r²SCAN gives ZrWO4 (space group Pc) a density of states within about 0.4 eV of the Fermi level of 0.346 states/eV per atom.